First-principles data

| compound | case | theory | remark | result |
|---|---|---|---|---|
| bare (111) face of copper | reaction [C2HN3]H* + RuO4 → [C2HN3]ORuO2(OH)* at a full inhibitor layer of 1,2,4-triazole (bound by triazole → C2H2N3* + ½ H2; 5.4 per nm²), in-plane cell area 1.48 nm² | rev-vdW-DF2//r2SCAN+rVV10 | not checked against measurements; from a constrained structure, not a true saddle | E_TS relative to the separated reactants 0.91 eV; E_a from the adsorbed state 1.32 eV |
| bare Ru(0001) | reaction [C4H9S]* + Ru(C6H6)(chd) → [C4H9S]Ru(C6H6)* + chd (Ru(C6H6)(chd) = (benzene)(1,3-cyclohexadiene)ruthenium) at a full inhibitor layer of butanethiol (bound by BuSH → C4H9S* + ½ H2; 5.7 per nm²), less one molecule per cell,, 1.57 nm² cell | optB88-vdW//r2SCAN+rVV10 | not checked against measurements; from a constrained structure, not a true saddle | E_TS relative to the separated reactants 3.13 eV; E_a from the adsorbed state 3.98 eV |
| OH-terminated amorphous HfO2 (6.7 OH nm⁻²) | reaction [C4H9S]* + MoO2Cl2 → Cl* + [C4H9S]MoO2Cl at a full inhibitor layer of butanethiol (bound by BuSH + OH* → C4H9S* + H2O; 3.3 per nm²), in-plane cell area 1.19 nm² | optB88-vdW//r2SCAN+rVV10 | not checked against measurements; from a constrained structure, not a true saddle; one patch of a glass that a learned potential made; the constraint may raise the top; the products lie above the transition state | E_TS relative to the separated reactants -0.71 eV |
| bare (110) face of tungsten | reaction [C5H14NSi]* + HfCp2Me2 → Me* + [C5H14NSi]Hf(C5H5)2Me* (HfCp2Me2 = bis(cyclopentadienyl)dimethylhafnium) at a full inhibitor layer of (dimethylamino)trimethylsilane (bound by SiMe3(NMe2) → SiC5H14N* + ½ H2; 2.0 per nm²), in-plane cell area 1.48 nm² | rev-vdW-DF2//r2SCAN+rVV10 | not checked against measurements; from a constrained structure, not a true saddle | E_TS relative to the separated reactants 1.47 eV; E_a from the adsorbed state 2.05 eV |
| OH-terminated amorphous SiO2 (4.1 OH nm⁻²) | reaction [C2H3O2]* + RuCp2 → C5H5* + [C2H3O2]Ru(C5H5) (RuCp2 = bis(cyclopentadienyl)ruthenium) at a full inhibitor layer of acetic acid (bound by AcOH + OH* → C2H3O2* + H2O; 3.4 per nm²), less one molecule per cell,, in-plane cell area 1.45 nm² | HSE06-D3(BJ)//r2SCAN+rVV10 | not checked against measurements; from a constrained structure, not a true saddle; one patch of a glass that a learned potential made; the slab has a lower form | E_TS relative to the separated reactants 2.58 eV; E_a from the adsorbed state 3.27 eV |
| OH-terminated amorphous Al2O3 (7.2 OH nm⁻²) | reaction [C6H6N]* + Mo(PhEt)2 → [C6H6N]Mo(PhEt)* + PhEt (Mo(PhEt)2 = bis(ethylbenzene)molybdenum) at a full inhibitor layer of aniline (bound by aniline + OH* → C6H6N* + H2O; 4.5 per nm²), in-plane cell area 1.11 nm² | optB88-vdW//r2SCAN+rVV10 | not checked against measurements; from a constrained structure, not a true saddle; one patch of a glass that a learned potential made; the slab has a lower form | E_TS relative to the separated reactants 3.26 eV |
| Si27C18O45H54 supercell representing low-k OSG (SiCOH) with 2 terminal methyls per 3 Si | reaction Si-O + HCl → Si-Cl + H-O of one molecule with one Si-O bond, one bond chosen as representative, 1.62 Å long, coordination 4 O at the attacked Si and 2 Si at the leaving O, angle at that O 139° | PBE0-D3(BJ) on r2SCAN+rVV10 geometries | barely checked against measurements; the glass is a bond-switching model; probably about 0.2 eV too low, to judge by coupled cluster on molecules | transition state energy E_TS (referenced to the free gas and pristine glass) 1.29 eV; energy barrier relative to the most stable pre-reaction complex at the bond 1.69 eV |
| MgSiO3 with an amorphous structure | reaction Mg-O + H2O → Mg-OH + H-O of one molecule with one Mg-O bond, typical-bond average, N = 2 | r2SCAN+rVV10 | barely checked against measurements; a learned potential made the glass; probably about 0.2 eV too low, to judge by coupled cluster on molecules; the search is unsure in glasses with a metal; many such bonds gave no path; the molecule may have easier ways to react; at some sites the attacked bond doesn't fully break; at some sites the product is barely a minimum | transition state energy E_TS (referenced to the free gas and pristine glass) 0.64 eV |
| TiN(100) (clean surface) | reaction [CH3O]* + Ru(EtCp)(dmpd) → dmpd* + [CH3O]Ru(EtCp) (Ru(EtCp)(dmpd) = (2,4-dimethylpentadienyl)(ethylcyclopentadienyl)ruthenium) at a full inhibitor layer of trimethoxy(propyl)silane (bound by Si(nPr)(OMe)3 → SiC5H13O2* + CH3O*; 1.7 per nm²), less one molecule per cell,, in-plane cell area 1.78 nm² | optB88-vdW//r2SCAN+rVV10 | not checked against measurements; from a constrained structure, not a true saddle; its electronic state is in doubt | E_TS relative to the separated reactants 1.10 eV; E_a from the adsorbed state 2.29 eV |
| amorphous Si3N4 with 4.3 NH2 and 4.3 NH per nm² | reaction [C2H3O2]* + Hf(MeCp)2Me(OMe) → Me* + [C2H3O2]Hf(MeCp)2(OMe) (Hf(MeCp)2Me(OMe) = methoxo(methyl)bis(methylcyclopentadienyl)hafnium) at a full inhibitor layer of acetic acid (bound by AcOH + NH2* → C2H3O2* + NH3; 4.3 per nm²), 1.16 nm² cell | r2SCAN+rVV10 | not checked against measurements; an unconfirmed saddle; its edge-sharing tetrahedra may be unusually reactive; one patch of a glass that a learned potential made; the slab has a lower form | E_TS relative to the separated reactants 2.00 eV; E_a from the adsorbed state 2.85 eV |
| organosilicate glass (SiCOH) with one methyl group to three Si (modelled as Si30C10O55H30) | reaction Si-CH3 + HCl → Si-Cl + CH4 of one molecule with one Si-CH3 bond, at one 1.84 Å bond picked for a low product, with the attacked Si bonded to 3 O and 1 C, and the leaving C to 3 H and 1 Si at angles of 111°, 111° and 111° to the bond | rev-vdW-DF2 on r2SCAN+rVV10 geometries | barely checked against measurements; the glass is a bond-switching model; probably about 0.2 eV too low, to judge by coupled cluster on molecules | transition state energy E_TS (referenced to the free gas and pristine glass) 1.77 eV; energy barrier relative to the most stable pre-reaction complex at the bond 2.21 eV |
| hydroxylated m-ZrO2(-111) with 4.5 × 10¹⁴ bridging OH/cm² | reaction O-H* + Ru(EtCp)2 → O-Ru(EtCp)* + EtCpH (Ru(EtCp)2 = bis(ethylcyclopentadienyl)ruthenium) at a full inhibitor layer of butanal (bound by butanal + H* → C4H9O*; 3.0 per nm²), less one molecule per cell,, in-plane cell area 1.33 nm² | ωB97M-V//r2SCAN+rVV10 | not checked against measurements; an unconfirmed saddle | E_TS relative to the separated reactants 1.48 eV; E_a from the adsorbed state 2.80 eV; inhibitor-induced shift in transition-state energy (inhibited minus uninhibited surface, each at its best site) 0.47 eV |